Computed values

Calculations on the gas-phase reaction PHMe2 → PMe2 + H with a collision-limit estimate on r2SCAN-D4//PBE0-D3(BJ) (remark: not checked against measurements) yield a maximum possible log10 k∞ at 200 °C, k∞ in s⁻¹ of -18.6, a maximum possible log10 k∞ at 300 °C, k∞ in s⁻¹ of -12.4 and a maximum possible log10 k∞ at 400 °C, k∞ in s⁻¹ of -8.1.
With HSE06-D3(BJ)//r2SCAN+rVV10, we obtain for the etch reaction MgCl2(s) + N2H4(g) → MgCl2(N2H4)(g) of solid MgCl2 (space group R-3m) (remark: only r2SCAN+rVV10 has a lab check's verdict) an overall ΔE per removed atom of 1.43 eV.
Calculations on (Mg, W)-codoped w-AlN with Mg on 6.25% and W on 2.08% of cation sites (fully relaxed Al44Mg3WN48 supercell, one special quasi-random structure) with r2SCAN (remark: the same calculation in r2SCAN+rVV10 missed its lab check) yield a k_t² of 8.0 %.
With HSE06, we obtain for interstitial Ti in zinc-blende AlAs (space group F-43m) a shortest Ti–Al bond length, q = +2 of 2.65 Å and a shortest Ti–Al bond length, q = +1 of 2.61 Å.
With PBE0-D3(BJ)//ωB97X-D3(BJ), we obtain for gas-phase SeH(SiH3) fragmenting into Se(SiH3) and atomic hydrogen (remark: not checked against measurements) a dissociation energy at 0 K of 3.18 eV.
With RPBE//r2SCAN+rVV10, we obtain for the etch step *ReBr2 + *Br → ReBr3(g) (the Re is an adatom, and takes Br from the terrace) on Re(0001) with 1.0 Br per nm² on its terrace (1.05 nm² cell) (remark: not checked against measurements) an activation barrier from an intermediate of 1.32 eV and a reverse activation energy from an intermediate of 0.25 eV.
Calculations on Si2H6* dissociation to SiH3SiH2* + H* on Cl/Rh(111) with 4.0 Cl atoms/nm² (surface cell area 1.01 nm²) with harmonic transition-state theory on rev-vdW-DF2 (remark: this method missed its lab check on clean surfaces' barriers; any barrier to entering the layer is left out; the saddle is mainly another motion than the bond's breaking) yield a log₁₀ of the reaction probability per gas-surface collision at 300 °C, without blocking by the layer of 0.0.
Calculations on the gas-phase reaction Te(OiPr)2 + H2O → Te(OH)(OiPr) + iPrOH with ωB97M(2)//PBE0-D3(BJ) (remark: not checked against measurements; the barrier from the reactants' complex may be much higher) yield a one-step barrier height in enthalpy at 298 K with respect to the free reactants of 62.7 kJ/mol.
With transition-state theory on rev-vdW-DF2//r2SCAN+rVV10, we obtain for the reaction [C6H5N]H* + Ru(EtCp)2 → [C6H5N]Ru(EtCp)* + EtCpH (Ru(EtCp)2 = bis(ethylcyclopentadienyl)ruthenium) at a full inhibitor layer of aniline (bound by aniline + OH* → C6H6N* + H2O; 2.3 per nm²), less one molecule per cell, on m-ZrO2(-111) hydroxylated with 4.5 bridging OH nm⁻² (1.33 nm² surface unit cell, gas-phase pressure of 10 Pa) (remark: not checked against measurements; with estimated vibrations) a log10 of the net rate per site in s⁻¹ at 150 °C, for this reaction in the absence of competing ones of -24.0, a log10 of the net rate per site in s⁻¹ at 250 °C, for this reaction in the absence of competing ones of -19.8 and a log10 of the net rate per site in s⁻¹ at 350 °C, for this reaction in the absence of competing ones of -16.9.
Calculations on gaseous InMe(SH)⁻ (singlet, anion of: methyl(sulfanyl)indium) with ωB97X-D3(BJ) yield a zero-point vibrational energy of 1.157 eV, a lowest harmonic frequency of 58 cm^-1 and a highest normal-mode frequency (harmonic) of 3090 cm^-1.
With r2SCAN, we obtain for Al8Mo3 (space group #12) (remark: not checked against measurements; it has a gap in HSE06, so may be no metal) a fraction of the total Fermi surface area in closed electron pockets of 50 % and a closed hole pocket share of the Fermi surface area of 50 %.
With HSE06, we obtain for a vacancy of N in beta-Si3N4 (space group P63/m) (charge 0, spin 1/2, on the N site with 3 Si at a mean 1.73 Å, about Cs symmetry, nucleus: N with 3 Si at 1.73 to 1.74 Å, 1.74 Å from the atom with the most spin, mean of 2 alike) a p contribution to the site's PAW-sphere spin magnetisation of 0.026 electrons.
Calculations on the gas-phase reaction Ti(OiPr)4 → TiH(OiPr)3 + Me2CO with PBE0-D3(BJ) (remark: not checked against measurements; the saddle lies below the separated products) yield a ΔH‡ (298 K), one step of 196.0 kJ/mol and a Δ‡S (one step, 298 K, 1 bar) of 3 J/(mol K).
Calculations on gaseous WCl3⁻ (quintet, anion of: tungsten trichloride) with ωB97M-V//ωB97X-D3(BJ) (remark: the triplet is spin-contaminated, so the true gap may differ much) yield a quintet-to-triplet electronic energy change of 0.45 eV.
With ωB97M-V//ωB97X-D3(BJ), we obtain for the reactant complex of the gas-phase reaction Si(CH3)3(N(CH3)2) + cyclo[OSiH2OSiH2OSiH2] → Si(CH3)3(OSiH2OSiH2OSiH2N(CH3)2) (singlet; second reactant: a molecular model of a siloxane ring of three Si; surface modeled: silica) (remark: not checked against measurements) a ΔH_298 with respect to the isolated reactants of -24.7 kJ/mol.
With DD-PBE0 on HSE06 geometries, we obtain for a missing In atom in zinc-blende InP (space group #216) (charge 0, spin 1/2, about Cs symmetry, nucleus: P with 4 In at 2.55 to 2.59 Å, 2.59 Å from the atom with the most spin) (remark: a lower, rearranged state exists; the state is in doubt) a net spin within the atom's Voronoi cell of 0.062 electrons.
With scalar-relativistic CCSD(T), we obtain for the magnesium–tantalum neutral-atom pair in isolation (lowest state identified, atoms colliding head-on, vs. initial relative kinetic energy) (remark: not checked against measurements; lacks spin-orbit coupling, which matters here; less sure, as one determinant describes the pair poorly) a minimum approach distance at an energy of 1 eV of 2.260 Å.
With PBEsol, we obtain for an adsorbed titanium cluster of 6 atoms on clean distorted cubic TaN(100) (before reaction with the surface) (remark: the same calculation in r2SCAN+rVV10 missed its lab check; a larger cell may hold a lower, longer shape; rests on an intact structure that is metastable against reacting with the surface; a soft, vacancy-free slab, unlike the real crystal) an energy of the heaped or upright form less the flat-lying form of 1.08 eV.
Calculations on Σ3 (112)[1-10] symmetric tilt grain boundary of CsCl-structured NiAl with H in interstitial sites (solute coverage 4.98 atoms/nm²) with r2SCAN + Landauer transport (remark: this method missed its lab check on pure metals' clean boundaries) yield an increase in resistance-area product over the clean boundary of 0.062 fΩ m², a resistance-area product of 0.352 fΩ m², a mean electron reflection probability of 26.9 % and a G/A (Landauer) of 0.7646 ×10¹⁵ S/m².
With ωB97M-V/C-PCM//B3LYP-D4, we obtain for Si(CH3)3–NHSiH3 + H2O (aqueous Si–N cleavage, SiCN cluster model) (in neat water with 3 additional explicit waters, direct route without adduct formation) (remark: this method missed its lab check; the change with temperature is unreliable; ωB97M-V's Si-N barriers are far below those from measured etch rates) a lg(k/s⁻¹) per bond from Eyring theory in pure H2O at 80 °C of -8.3 and a lg(k/s⁻¹) per bond from Eyring theory in pure H2O at 160 °C of -6.0.
Calculations on solid Cu(C13H25N2)(C8H18Si2) (C13H25N2 has SMILES CC(=CC(C)=NCC(C)C)[N-]CC(C)C, C8H18Si2 has SMILES C[Si](C)(C)C#C[Si](C)(C)C) (molecular solid crystallizing in P-1, primitive cell containing 2 formula units) with PBE0-D4//rev-vdW-DF2 (remark: the same calculation in rev-vdW-DF2 missed its lab check on differences between like compounds; melting and decomposition are ignored; this method overstates metal-organics' vapor pressures, on average over tenfold; a very soft mode may overstate the entropy and pressure) yield a log10 of the vapor pressure in Pa at 25 °C of -1.9, a log10 of the vapor pressure in Pa at 100 °C of 2.4, a log10 of the vapor pressure in Pa at 150 °C of 4.3, a log10 of the vapor pressure in Pa at 200 °C of 5.9 and a T_sub at a vapor pressure of 1 Torr of 368 K.
Calculations on gaseous P(OEt)2 (name: diethoxophosphorus) with ωB97M-V//ωB97X-D3(BJ) yield a P 3p character of the vertically ionized orbital of 78 %, an O 2p character of the vertically ionized orbital of 15 % and a √⟨r²⟩ of the orbital emptied upon vertical ionization of 1.6 Å.
Calculations on electron-impact ion-pair formation from gas-phase Mg(SH)2 yielding Mg(SH)⁺ and SH⁻ with PBE0-D3(BJ)//ωB97X-D3(BJ) (remark: not checked against measurements) yield a thermochemical threshold at 0 K of 8.62 eV.
With ωB97M-V//PBE0-D3(BJ), we obtain for the gas-phase reaction SiH3(NSi2H6) + H2O → SiH2(NSi2H6)(OH) + H2 (NSi2H6: disilylamido) (remark: not checked against measurements; the barrier from the reactants' complex may be much higher) a one-step barrier height in enthalpy at 298 K with respect to the free reactants of 127.6 kJ/mol, an activation Gibbs energy ΔG‡ at 298 K and 1 bar for a single step, with separated reactants as the zero of energy of 173 kJ/mol, an activation Gibbs energy ΔG‡ at 500 K and 1 bar for a single step, with separated reactants as the zero of energy of 205 kJ/mol and an activation Gibbs energy ΔG‡ at 700 K and 1 bar for a single step, with separated reactants as the zero of energy of 236 kJ/mol.